At the DFT-r2SCAN level, a-SiOₓ with x = 1.75 and one extra Mo atom (lowest-energy site per supercell, averaged over supercells) (remark: not checked against measurements; the glass is a bond-switching model; inside a band) shows a transition level ε(+3/+2) measured from the VBM of -1.17 eV. At the r2SCAN+rVV10 level, monolayer AlInS3 in the α-In2Se3 structure with atomic sequence S–Al–S–In–S from bottom to top (polar structure (tetrahedral metal below), homogeneous reversal with the lattice fixed, starting from tetrahedral metal below and octahedral above, s is the all-atom path length) (remark: not checked against measurements) shows an energy along the path relative to s = 0, at s = 4.45 Å of 309.0 meV per 5-atom cell. At the DFT-HSE06 level, Si on Ga's site with added H near the interface of pseudomorphic Al0.25Ga0.75N on GaN(0001) (Ga-face GaN(0001)/Al0.25Ga0.75N, interface no. 1, 3.6 Å on the GaN side) (remark: one site in one model; a metastable level; the passivant doesn't stay bonded at the defect; this method missed its lab check) shows an ε(+1/0) − E_VBM, GaN of 1.30 eV. At the RPBE-D3//r2SCAN+rVV10 level, CO2 adsorbed on hydroxylated monoclinic HfO2(001), with 7.6 bridging OH per nm² (coverage 0.95 per nm², intact) (remark: not checked against measurements; a bond of the surface opens) shows an electronic adsorption energy ΔE_ads, exothermic negative of -0.06 eV. At the HISS level, V_O near the HfO2/GaN(0001) interface (interface 2 between GaN (N face, (000-1)) and amorphous HfO2, 3.5 Å into the HfO2, 4 Hf nearest neighbours, E_F at VBM (GaN), with respect to O2 molecules) (remark: one site in one model; not checked against measurements) shows an E_f (q = +1) of 2.98 eV and an E_f (q = 0) of 6.76 eV. According to r2SCAN with semicore states, a Ga atom (bonded to 4 O at 1.84 to 1.88 Å) in amorphous Ga-Zn oxide (Ga:Zn = 1:5) (defect-free, quenched sample 4) (remark: such values missed their lab check; a learned potential made the glass) has a ⁷¹Ga NMR quadrupolar coupling parameter C_Q of 8.8 MHz. At the r2SCAN+rVV10 level, the reaction H2O(g) → O(surface) + H2(g) on O adsorbed on clean Rh(111), coverage 4.0 nm⁻² (periodic surface cell, 0.75 nm² in area) (remark: this method missed its lab check; r2SCAN+rVV10's magnetism here may be an artefact) shows an average ΔE of reaction over the coverage range from zero to the present coverage of 0.21 eV. At the transition-state theory on rev-vdW-DF2//r2SCAN+rVV10 level, the reaction O-H* + O-Zr(NEtMe)3* → (O)2Zr(NEtMe)2* + HNEtMe (later ligand exchange; following O-H* + Zr(NEtMe)4 → O-Zr(NEtMe)3* + HNEtMe; the grafted Zr is bonded to one O and one OH of the surface) on hydroxylated hexagonal La2O3(0001), with 10.0 OH per nm² (1.20 nm² cell) (remark: r2SCAN+rVV10 missed its lab check on barriers) shows a log10 of the rate coefficient for crossing the barrier, in s⁻¹, at 100 °C of 10.2, a log10 of the rate coefficient for crossing the barrier, in s⁻¹, at 200 °C of 10.8, a log10 of the rate coefficient for crossing the barrier, in s⁻¹, at 300 °C of 11.2 and a log10 of the rate coefficient for crossing the barrier, in s⁻¹, at 400 °C of 11.4. At the r2SCAN+rVV10 level, a near-interface As dangling bond back-bonded to three Ga atoms in HfO2/GaAs(110) (1.3 Å into the GaAs from interface 1, the upper (110) face of GaAs against HfO2, total charge 0, reaction: As• + HF → As-F + H) (remark: one path at one site in one model; the released atom ends up bonded, not free; an end point may not be fully relaxed; may include a change elsewhere in the stack; more than one step, with one saddle converged; not checked against measurements) shows an energy of the transition state relative to the neutral passivated site alone and a free H atom of -0.29 eV. At the DFT-r2SCAN level, an O atom (bonded to 4 In; 2.50 Å from the defect) at an O vacancy (charge +2; the missing O was bonded to 4 In; nearest metals In at 2.1 Å, In at 2.2 Å, In at 2.5 Å, In at 2.7 Å and In at 3.0 Å) in In-Ga-Zn oxide (amorphous, 10:1:1 metal atomic ratio) (remark: not checked against measurements; a learned potential made the glass; includes a lasting rearrangement of the glass; without the cell's charged background, about 0.2 eV higher per unit of positive charge; with the core hole its sign may differ) shows a ΔE_B(O 1s, initial state) with respect to the pristine-film O average of 0.55 eV and an initial-state contribution to the O 1s binding energy shift, referenced to the same atom with no defect present of 0.31 eV. According to DFT-HSE06, As_O in monoclinic zirconium oxide (P2_1/c, No. 14) (on O bonded to 3 Zr at 2.09 Å on average, magnetization 1 μB per cell at charge +6 and 0 μB per cell at charge +5, not the lowest-energy form at charge +5) (remark: it has rearranged away from the named sites; one charge is never the lowest (negative U); an unsure charge correction) has a generalised configuration coordinate offset ΔQ between the +6 and +5 charge states of 3.61 amu^½ Å and a largest shift in atomic position between the relaxed +6 and +5 charge states of 0.37 Å. According to ωB97M-V/SMD//B3LYP-D4, the splitting of the silicon–nitrogen bond of Si(NH2)2-NH in the Si(NH2)2NH(SiH2NH)3 ring, a molecular model of silicon nitride, on reaction with OH⁻ in water (microsolvated by 3 extra waters, 1 mol/L etchant, associative route) (remark: this method missed its lab check) has an E_el(reactant complex) − E_el(separated reactants) of -42.4 kJ/mol, a ΔE‡_el (separated reactants → TS1, Si-O bond formation) of -15.2 kJ/mol, a ΔE_el(separated reactants → intermediate adduct) of -68.9 kJ/mol, an electronic energy ΔE_el of the second TS (H transfer with rupture of the Si–N bond) referenced to the infinitely separated reactants of 1.2 kJ/mol and an electronic energy ΔE of the product complex referenced to the free reactants of -101.0 kJ/mol. At the HISS level, N_B in c-boron nitride (net magnetization 0 μB (q = +2), 1 μB (q = +1)) (remark: such values missed their lab check) shows a reorganization energy in charge state +2, from the optimized geometry of charge state +1 of 1.73 eV, a Huang–Rhys factor for lattice relaxation after the charge-state change +1 → +2, evaluated in charge state +2 of 18, a ħΩ (charge +2, +2/+1 configuration coordinate) of 93 meV, a reorganization energy in charge state +1, from the optimized geometry of charge state +2 of 3.48 eV, a Huang–Rhys factor for lattice relaxation after the charge-state change +2 → +1, evaluated in charge state +1 of 40 and a ħΩ (charge +1, +2/+1 configuration coordinate) of 85 meV. According to ωB97X-D3(BJ), gaseous Sc(MeCp)2Cl has an electric dipole moment of 2.97 D. At the dielectric-dependent range-separated hybrid r2SCAN level, P on Se's site in free-standing monolayer WSe2 (2H) under 4% biaxial tension (remark: a charge is only barely stable) shows a most positive thermodynamically stable charge of 1 e and a q_min (stable charge states) of -1 e. At the DFT-r2SCAN level, vacancy-mediated vanadium diffusion in tungsten (Pm-3n, No. 223) (replacing tungsten, with a tungsten-site vacancy as its partner) shows a Bader charge on V at the saddle point of 0.78 e, a local magnetic moment on V in the transition state of 0 μ_B, a defect relaxation volume in the saddle-point configuration of -8.8 Å^3 and a shortest V–W separation in the transition-state geometry of 2.46 Å.